transition-state theory on rev-vdW-DF2//r²SCAN+rVV10 predicts that the reaction O-Cr(acac)2* + H2O → O-Cr(OH)(acac)* + Hacac (co-reactant's ligand exchange; following O-H* + Cr(acac)3 → O-Cr(acac)2* + Hacac; the grafted Cr is bonded to one O and one OH of the surface) on α-cristobalite SiO2(101) with single silanols (one OH per surface Si) at 4.9 per nm² (1.63 nm² cell) (remark: r2SCAN+rVV10 missed its lab check on barriers; a lower path may exist; the products lie above the transition state; the saddle may be that of another motion) has a log10 of the surface reaction rate constant in s⁻¹, starting from the adsorbed state, at 300 °C of 3.0 and a log10 of the surface reaction rate constant in s⁻¹, starting from the adsorbed state, at 400 °C of 4.5.
transition-state theory on r²SCAN+rVV10 gives the reaction O-H* + GaMe3 → O-GaMe2* + CH4 (first ligand exchange) on wurtzite ZnO(10-10) surface, hydroxylated to 3.0 terminal OH nm⁻² and 3.0 bridging OH nm⁻², with 3.0 H2O nm⁻² (1.34 nm² cell) (remark: this method missed its lab check on barriers) a log10 of the surface reaction rate constant in s⁻¹, starting from the adsorbed state, at 400 °C of 8.5.
transition-state theory on r²SCAN+rVV10 gives the reaction AlMe2* → AlMe* + Me* (further dissociation; following AlMe3 → AlMe2* + Me*; the grafted Al is bonded to two Al of the surface) on unpassivated Al(111) surface (1.10 nm² cell) (remark: not checked against measurements) a log10[k(100 °C)/s⁻¹] of 7.6, a log10[k(200 °C)/s⁻¹] of 8.5, a log10[k(300 °C)/s⁻¹] of 9.0 and a log10[k(400 °C)/s⁻¹] of 9.4.
transition-state theory on rev-vdW-DF2//r²SCAN+rVV10 predicts that the reaction PH2C(CH3)3(g) → PHC(CH3)3* + H* (dissociative adsorption; PHC(CH3)3 goes to the Ga atom and H to the As atom) at the two atoms of one dimer (bare Ga and bare As) on α phase of the clean GaAs(001)-c(4×4) surface (the dimer is the middle one of its block, 1.28 nm² cell) (remark: r2SCAN+rVV10 missed its lab check on barriers) has a log10 of the surface reaction rate constant in s⁻¹, starting from the adsorbed state, at 400 °C of 3.0, a log10 of the surface reaction rate constant in s⁻¹, starting from the adsorbed state, at 550 °C of 4.8 and a log10 of the surface reaction rate constant in s⁻¹, starting from the adsorbed state, at 700 °C of 6.1.
transition-state theory on HSE06-D3(BJ)//r²SCAN+rVV10 predicts that the reaction SH* → S* + H* (decomposition of an adsorbed fragment; the group's H moves to a surface Si atom that is two bonds from its site) at the two atoms of one dimer (Si-SH and Si-H) on otherwise clean Si0.5Ge0.5(001)-2×1, strained to the lattice of Si (−2.0%) (2.36 nm² cell) (remark: r2SCAN+rVV10 missed its lab check on barriers; one random arrangement of the alloy; the reference surface relaxed to a lower form) has a log10[k(400 °C)/s⁻¹] of 6.8, a log10[k(600 °C)/s⁻¹] of 8.1, a log10[k(800 °C)/s⁻¹] of 8.9 and a log10[k(1000 °C)/s⁻¹] of 9.5.
transition-state theory on RPBE//r²SCAN+rVV10 gives the reaction RuO4 → RuO3* + O* (dissociative adsorption) on unpassivated Ir(111) surface (1.02 nm² cell) (remark: r2SCAN+rVV10 missed its lab check on barriers; a barrierless path may exist; a lower path may exist) a log10 of the surface reaction rate constant in s⁻¹, starting from the adsorbed state, at 100 °C of 8.8, a log10 of the surface reaction rate constant in s⁻¹, starting from the adsorbed state, at 200 °C of 9.7, a log10 of the surface reaction rate constant in s⁻¹, starting from the adsorbed state, at 300 °C of 10.3 and a log10 of the surface reaction rate constant in s⁻¹, starting from the adsorbed state, at 400 °C of 10.7.
transition-state theory on HSE06-D3(BJ)//r²SCAN+rVV10 gives the reaction N-H* + Si(OMe)4 → N-Si(OMe)3* + MeOH (first ligand exchange) on (0001)-oriented beta-Si3N4 with surface concentrations of 6.0 NH2/nm2 and 6.0 NH/nm2 (1.50 nm² cell) (remark: r2SCAN+rVV10 missed its lab check on barriers; a higher saddle may lie on the way) a base-10 logarithm of the forward reaction rate constant (s⁻¹) from the adsorbed complex at 100 °C of -1.4, a base-10 logarithm of the forward reaction rate constant (s⁻¹) from the adsorbed complex at 200 °C of 1.5, a base-10 logarithm of the forward reaction rate constant (s⁻¹) from the adsorbed complex at 300 °C of 3.4 and a base-10 logarithm of the forward reaction rate constant (s⁻¹) from the adsorbed complex at 400 °C of 4.8.
transition-state theory on HSE06-D3(BJ)//r²SCAN+rVV10 predicts that the etch step (*Si)2(*SiH)SiH + HCl(g) → (*Si)2SiHCl + *SiH2 (HCl breaking the Si-Si dimer bond; biaxially strained by +2%) on (2×1)-reconstructed Si(100) surface with each dimer atom capped by a single H (1.23 nm² cell) (remark: r2SCAN+rVV10 missed its lab check on barriers) has a log10 k (k in s⁻¹, reaction from the adsorbed state, 25 °C) of -12.6 and a log10 k (k in s⁻¹, reaction from the adsorbed state, 250 °C) of -2.1.
transition-state theory on HSE06-D3(BJ)//r²SCAN+rVV10 gives the reaction O-H* + O-Ti(OiPr)3* → (O)2Ti(OiPr)2* + iPrOH (later ligand exchange; following O-H* + Ti(OiPr)4 → O-Ti(OiPr)3* + iPrOH; the grafted Ti is bonded to two O and one OH of the surface) on hydroxylated m-HfO2(001) (7.6 bridging OH nm⁻²) (1.06 nm² cell) (remark: r2SCAN+rVV10 missed its lab check on barriers; the products lie above the transition state; this method's largest rise lies between other states) a lg(k/s⁻¹) for passage through the transition state at 100 °C of 5.7, a lg(k/s⁻¹) for passage through the transition state at 200 °C of 7.2, a lg(k/s⁻¹) for passage through the transition state at 300 °C of 8.3 and a lg(k/s⁻¹) for passage through the transition state at 400 °C of 9.0.
transition-state theory on rev-vdW-DF2//r²SCAN+rVV10 gives the reaction PH2C(CH3)3(g) → PHC(CH3)3* + H* (dissociative adsorption; PHC(CH3)3 goes to the In atom and H to the P atom) at two top atoms that face each other across a trough (bare In and bare P) on clean (110) InP (1.47 nm² cell) (remark: r2SCAN+rVV10 missed its lab check on barriers) a base-10 logarithm of the forward reaction rate constant (s⁻¹) from the adsorbed complex at 400 °C of 8.8, a base-10 logarithm of the forward reaction rate constant (s⁻¹) from the adsorbed complex at 550 °C of 9.5 and a base-10 logarithm of the forward reaction rate constant (s⁻¹) from the adsorbed complex at 700 °C of 10.0.
transition-state theory on r²SCAN+rVV10 gives the ligand transfer F* + Al(C2H5)3 → C2H5* + AlF(C2H5)2, which hands C2H5 to a top Ga atom (originally bonded to 5 F) on fivefold-coordinated site on GaF3(01-12) (2.01 nm² cell) (remark: this method missed its lab check on barriers; a lower path may exist; the products lie above the transition state) a log10 of the surface reaction rate constant in s⁻¹ at 150 °C, from the adsorbed state of 8.1, a log10 of the surface reaction rate constant in s⁻¹ at 250 °C, from the adsorbed state of 9.0 and a log10 of the surface reaction rate constant in s⁻¹ at 350 °C, from the adsorbed state of 9.6.
transition-state theory on r²SCAN+rVV10 predicts that the etch step (*Ge)GeBr3 → *GeBr + GeBr2(g) (GeBr2 leaving) on H-covered Ge(111) with one adatom bound to each topmost Ge (1.25 nm² cell) (remark: this method missed its lab check on barriers) has a barrier-crossing rate constant at 25 °C, expressed as log10(k/s⁻¹) of -4.7, a barrier-crossing rate constant at 250 °C, expressed as log10(k/s⁻¹) of 2.8 and a barrier-crossing rate constant at 600 °C, expressed as log10(k/s⁻¹) of 6.8.